Calculated properties

HSE06 ΔSCF on r²SCAN+rVV10 geometries run on (2×1)-reconstructed Si(100) surface with one Si–NH2 and one Si–H per dimer, all Si–NH2 on the same side of the row, I atom (bonded to Si; accepting an H bond from N) of intact adsorbed SiH2I2, adsorption density 0.85 nm⁻² (remark: not checked against measurements; at best metastable, as a reacted form is lower) finished: chemical shift ΔEb of the iodine 3d5/2 binding energy relative to iodine bonded to silicon in SiH2I2 vapour = -3.60 eV
harmonic transition-state theory on RPBE//rev-vdW-DF2 run on dissociation of adsorbed Si3H8 into adsorbed SiH3SiH2 and SiH3 on the Co/Si-terminated CoSi(100) surface bearing 3.4 CO per nm², cell cross-section 1.17 nm^2 (remark: it may split as it lands; the barrier may be too low, as DFT didn't follow the whole path) finished: log10 of the forward rate constant in s⁻¹ at 200 °C = 6.8, log10 of the forward rate constant in s⁻¹ at 300 °C = 7.9, log10 of the forward rate constant in s⁻¹ at 400 °C = 8.6
harmonic transition-state theory on RPBE//rev-vdW-DF2 run on reaction SiH3N(CH3)2* → N(CH3)2* + SiH3* on Si-terminated CoSi2(111) precovered with 4.0 (Cp) per nm², cell cross-section 1.49 nm^2 (remark: an adsorbed state may be short-lived; the layer has a lower arrangement that the search missed; the barrier may be too high, as the path starts above the reactants' lowest state; the barrier may be too low, as DFT didn't follow the whole path; may be too fast, as any rise to the separated fragments isn't counted; the reactant is unbound in this method, so this means little) finished: log10 of the forward rate constant in s⁻¹ at 200 °C = -16.5, log10 of the forward rate constant in s⁻¹ at 300 °C = -11.4, log10 of the forward rate constant in s⁻¹ at 400 °C = -7.8
transition-state theory on r²SCAN+rVV10 run on one Pt atom adsorbed on the Cu(110) slab with an applied equibiaxial tensile strain of 3% (remark: not checked against measurements; the adatom is metastable, as it's lower once it enters or rearranges the surface; the prefactor is assumed, and may be tenfold off) finished: exchange rate per path with a surface atom at 25 °C = 610000 s⁻¹, exchange rate per path with a surface atom at 100 °C = 1.2e+07 s⁻¹, exchange rate per path with a surface atom at 250 °C = 3.6e+08 s⁻¹, exchange rate per path with a surface atom at 400 °C = 2.4e+09 s⁻¹
r²SCAN run on gallium zinc oxide (amorphous, 1 Ga per 1 Zn), O atom (bonded to 2 Ga and 2 Zn; 3.55 Å from the defect) at interstitial H (charge -1; as a hydroxyl; nearest metals Zn at 2.6 Å, Ga at 2.6 Å, Zn at 2.7 Å, Zn at 2.8 Å and Ga at 2.9 Å) (remark: such values missed their lab check; a learned potential made the glass; metals trap two of the electrons; the sign means little, as η is near 1) finished: C_Q(¹⁷O) = -2.56 MHz, asymmetry parameter η of the electric field gradient tensor = 0.90
r²SCAN+rVV10 run on FeCl2(10-14), reaction Fe(CO)2* + 2 Cl* → Fe vacancy + FeCl2(CO)2(g) at a top Fe atom (originally bonded to 5 Cl), 1.50 nm² cell (remark: not checked against measurements; includes a rearrangement of the surface; the vacancy's form may be peculiar to r2SCAN+rVV10) finished: ΔE_des of the etch product = 1.29 eV
r²SCAN run on Ta (space group Im-3m), Pd_Ta center (remark: not checked against measurements) finished: dissolution energy of Pd, referenced to bulk Pd = -0.78 eV
HSE run on near-interfacial O_i defect in an a-ZrO2/a-Al2O3 stack, 1.5 Å from interface 1 in the amorphous Al2O3 layer, with 1 Al and 3 Zr nearest neighbors at charge +2 versus 3 Al and 1 Zr at charge -2 (remark: one site in one model) finished: total spin moment in charge state -1 = 1 μ_B, O–Al bond length, the shortest bond of the O atom, in charge state -1 = 1.971 angstrom, IAO-based partial atomic charge on O at total charge -1 = -0.48 e, Hirshfeld spin population of the most spin-polarized atom, O, charge state -1 = 0.77 μ_B
ωB97M-V/SMD//B3LYP-D4 run on the intermediate in the aqueous cleavage of the Si-H bond of SiH2(GeH3)-H (a cluster model of SiGe) by NH2O⁻, 3 further explicit waters, etchant at 1 mol/L, associative path; at this point: adduct finished: WBI(Si–H_leaving) = 0.89, IAO charge on the central Si atom = 0.69 e, IAO atomic charge on the departing H atom = -0.20 e, Wiberg bond index (WBI) for the new Si-O bond = 0.42
GGA-PBEsol run on Ru(0001), with a quarter layer of O in hcp hollows (2×2), band of the C-H stretch of CH bonded to two C and two Ru (one mode per cell) at the reacting site after the step RuCp2 → C10H9Ru* + H* (RuCp2 dissociates at a C-H bond of a ring), supercell cross-section 1.0 nm² (remark: the product may have lower forms) finished: d_avg of the bonds involved in the stretching mode = 1.107 angstrom
a mean-field microkinetic model on optB88-vdW//rev-vdW-DF2 (worse than guessing on published processes) run on thermal ALD of CuAl on Al/Cu-terminated η2-CuAl(001) (axes b < c < a) from Cu(hfac)(vtms), then AlH3(N(CH3)3), doses: 10 Pa for 2 s then 100 Pa for 10 s, with 5 s purges, hfac: hexafluoroacetylacetonate, vtms: vinyltrimethylsilane, SiC5H12 (remark: this model missed its lab check; the precursor already loosens a ligand as it lands; the model has no sink for the precursor's carbon, so any that stays limits growth; some by-products' volatility is assumed; saturation is unsure, as dense layers rebuild the surface; the cycles deposit an excess of the co-reactant's metal, off the film's composition, with solid Al2O3 favoured; the co-reactant alone keeps depositing its own metal) finished: net Al GPC at 300 °C = 1.8e+06 atoms/nm², net Cu GPC at 300 °C = 0.16 atoms/nm²
RPBE on rescaled PBEsol geometries run on Ir (space group Fm-3m), (110) surface, unreconstructed (remark: not checked against measurements) finished: γ_surf = 2.62 J/m²
RPBE-D3//r²SCAN+rVV10 run on RuCp2 adsorbed on bare diamond(100), with symmetric dimers (2×1), non-dissociative adsorption, θ = 0.99 nm⁻² (remark: the same calculation in r2SCAN+rVV10 missed its lab check; partly dissociated, with a bond stretched by over 18%; at best metastable, as a reacted form is lower in r2SCAN+rVV10) finished: electronic adsorption energy ΔE_ads, exothermic negative = -4.04 eV
r²SCAN+rVV10 run on a free-standing (111) film of 5 cation layers cut from non-polar orthorhombic (Pbcn) Hf0.5Zr0.5O2, indexed on a 4.9 × 5.7 × 5.2 Å cell, Hf and Zr in alternate planes, with 2 × (O replaced by NH) on each face per 48 Å² cell (remark: not checked against measurements; it may have no barrier to the lower form; only metastable) finished: surface stress fxx (x along the 7.18 Å cell edge, tensile > 0) = 1.40 N/m, tension-positive surface stress at right angles to the cell's 7.18 Å side = 1.57 N/m, shear surface stress along the 7.18 Å cell edge (absolute value) = 0.21 N/m
PBEsol on rescaled r²SCAN geometries run on NiSi (space group Pnma), defect complex of Al_Si with off-centre C_Ni, MnP prototype, 96 sites in the supercell, d = 2.02 Å, site distance 2.26 Å, common host neighbours: 1, 3 Si + 1 Ni around C (remark: not checked against measurements; may include binding to the vacancy beside C; the interaction reaches far, so further shells and periodic images may matter) finished: E_bind (> 0 attractive, < 0 repulsive) = 0.239 eV
GGA-PBEsol run on argutite (GeO2), S_i center, in the lowest-energy configuration along its migration path (remark: a rival form or path lies close; not checked against measurements) finished: lowest eigenvalue of the elastic dipole tensor in charge state 0 (positive for lattice expansion) = 16.8 eV, intermediate principal elastic dipole component, charge 0 (sign convention: positive = expansive) = 24.9 eV, elastic dipole tensor, max. principal value (q = 0, > 0 for expansion) = 48.7 eV
r²SCAN+rVV10 run on bare Al(111), band of the antisymmetric N-C stretch of CH3 bonded to N (mixed with the rock of CH3 bonded to N; the lower in wavenumber of 2 such; one mode per cell) at the reacting site after the step SiMe3* → SiMe2* + Me* (earlier: SiMe3(NMe2) dissociates at its bond to NMe2), 1.1 nm² cell (remark: the product may have lower forms) finished: d_avg of the bonds involved in the stretching mode = 1.478 angstrom, axial component of the bond's Cartesian interatomic force constant = 17.0 eV/Å², weight of the assigned motion in the band = 56 %
r²SCAN with half a core hole run on InGaZnO4 quenched into the amorphous state at 3 K ps⁻¹, O atom (neighbours Ga at 1.83 Å (which has 4 O), Zn at 2.01 Å (4 O), Zn at 2.05 Å (5 O), Zn at 2.30 Å (5 O)), defect-free quenched configuration #8, spectral broadening 1 eV, measured ZnO peak used as the energy calibration standard (remark: such values missed their lab check; a learned potential made the glass) finished: O K-edge absorption threshold (taken at a cross-section of 0.25 Mb) = 532.26 eV, center of gravity of the O K-edge absorption from 528 to 548 eV = 538.86 eV, location of the 1st of 4 maxima in the O K-edge absorption cross-section = 534.2 eV, energy position of oxygen K-edge XANES peak 2 of 4 = 536.1 eV, O K-edge absorption peak energy (3rd of 4 peaks) = 539.5 eV, O K-edge XAS peak position (4th of 4 peaks) = 542.1 eV
DD-RSH-CAM run on As2Se3 (space group C2/m), Pd_As center, Wyckoff position 4i, 3-fold coordinated by Se, average bond length 2.47 Å finished: nearest-neighbor Pd-Se distance (charge state +1) = 2.47 angstrom, displacement of Pd from the lattice site in charge state +1 = 0.50 angstrom, nearest-neighbor Pd-Se distance (charge state -1) = 2.49 angstrom, displacement of Pd from the lattice site in charge state -1 = 0.64 angstrom, nearest-neighbor Pd-Se distance (charge state -2) = 2.47 angstrom, displacement of Pd from the lattice site in charge state -2 = 1.02 angstrom
r²SCAN run on near-interface P_Si in SiO2/4H-SiC (polar faces), 2.3 Å into the amorphous SiO2 from interface 2, the C face, (000-1), of 4H-SiC against SiO2, at a site bonded to 1 C + 3 O (remark: one site in one model; shallow levels aren't counted; its depth differs with its charge) finished: stable charge state q for all Fermi levels in the 4H-SiC gap = 1 e
r²SCAN + defect scattering theory run on VSi2 (space group P6222), H substituting for Si in an off-center position (remark: not checked against measurements; only the initial slope, as a whole at.% may add far less; another form may be the real one) finished: Δρ0,c per at.% in the dilute limit = 24.8 μΩ cm per at.%
GGA-PBEsol run on Mo (space group Im-3m), solute element Sb at the (110)-oriented free surface, unreconstructed vicinal (5 4 -1) surface, steps along [1-11], terrace width 11.5 Å, one Sb per 8.1 Å of step length, Sb substituting for a step-edge Mo atom (remark: converged only to about 0.04 eV) finished: WF shift vs. the pristine surface = 0.01 eV
LAK on r²SCAN geometries run on gallium zinc oxide (amorphous, 1 Ga per 5 Zn), O atom (bonded to 1 Ga and 2 Zn; 2.79 Å from the defect) at an O vacancy (charge 0; the missing O was bonded to 4 Zn; nearest metals Zn at 1.5 Å, Zn at 1.8 Å, Zn at 1.9 Å, Zn at 2.5 Å and Zn at 3.3 Å) (remark: such values missed their lab check; a learned potential made the glass) finished: C_Q(¹⁷O) = 5.31 MHz
HISS run on Ge-I, In_Ge-N_Ge, spin magnetic moments of 0 and 1 μB in charge states 0 and -1, respectively (remark: depends on the cell's size) finished: mass-weighted structural difference ΔQ = (Σ mi ΔR_i²)^½ between charge states 0 and -1 = 1.02 amu^½ Å, max. atomic displacement, 0/-1 = 0.04 angstrom
r²SCAN run on indium gallium oxide (amorphous, 1 In per 5 Ga), Ga atom (bonded to 5 O; 3.87 Å from the defect) at interstitial H (charge -1; as H on metal; nearest metals Ga at 1.6 Å, In at 2.1 Å, Ga at 3.0 Å, Ga at 3.0 Å and Ga at 3.3 Å) (remark: such values missed their lab check; a learned potential made the glass; usually not the lowest form at this charge) finished: C_Q (e²qQ/h) of ⁷¹Ga = 13.5 MHz, asymmetry parameter η of the electric field gradient tensor = 0.82
TASK run on interstitial H in the near-interface region of the SiO2/GaN(1-100) system, 2.1 Å from interface 1 in a-SiO2, bonded to 1 O for q = +1 and to 1 Ga for q = -1 (remark: one site in one model; shallow levels aren't counted; its depth differs with its charge) finished: energetically favoured charge state with EF at the top of the GaN valence band = 1 e, stable charge state at the CBM of GaN = -1 e
r²SCAN+rVV10 run on non-polar orthorhombic Pbcn phase of HfO2 doped with calcium on 3.12% of the cation sites, with compensating vacancies on 1.56% and uncompensated vacancies on 3.12% of the O sites, zero stress, one Hf31CaO61 special quasirandom structure (SQS) finished: average Bader charge per Ca atom = 1.58 e, average Bader charge per Hf atom = 2.65 e, average Bader charge per O atom = -1.37 e
PBEsol on r²SCAN+rVV10 geometries run on (001)-oriented polar orthorhombic Hf0.5Zr0.5O2 (space group Pca2_1) between short-circuited (110)-oriented tungsten electrodes, 8 cation planes thick, ordered alloy, bcc W strained to fit the film, abrupt single-domain model, polarization counted from cubic fluorite, with 1/6 O removed for each outermost cation at its top interface, at the top electrode (remark: the same calculation in r2SCAN+rVV10 missed its lab check; includes any change in the interface's bonding) finished: electron barrier change ΔΦn upon polarization switching (away from the electrode minus toward it) = -0.34 eV
DFT-LDA run on silicon-doped, cation-deficient ZnO, hexagonal BN-like polymorph with planarity enforced, 4.17% dopant and 4.17% compensating vacancies on cation sites, zero stress, one Zn44Si2O48 special quasirandom structure (SQS) (remark: not checked against measurements) finished: cell length a = 3.356 angstrom, lattice constant c = 4.402 angstrom
r²SCAN-D4//ωB97X-D3(BJ) run on reactant complex of the gas-phase oxidative addition Ir(C2H4)(acac) + CH3CH2I → Ir(C2H4)(C2H5)(acac)I, singlet; acac: acetylacetonate (remark: not checked against measurements) finished: H(298 K) − ΣH(free reactants, 298 K) = -139.7 kJ/mol
RPBE//rev-vdW-DF2 run on *Rh(CH3)(PF3)2 + *H → *Rh(PF3)2 + *CH4 on Rh(100) (remark: this method puts whole depositions too far uphill; a bond is so stretched that an adsorbate may be little more than its pieces; a ligand is bound by another atom than usual) finished: reaction energy with each species adsorbed separately = -0.14 eV
PBE0-D3(BJ)/SMD//B3LYP-D4 with 12 explicit outer waters run on the aqueous equilibrium [Hg(C3H4N2)(H2O)5]²⁺ ⇌ [Hg(C3H4N2)(OH)(H2O)2]⁺ + 2 H2O + H⁺, ligand, in any protonation state: pyrazole (remark: the same calculation in ωB97M-V/SMD missed its lab check; the method's mean absolute error on like measurements is 2.2 log units; a structure keeps a stray imaginary mode) finished: negative base-10 logarithm of the acid dissociation constant at 25 °C = 1.1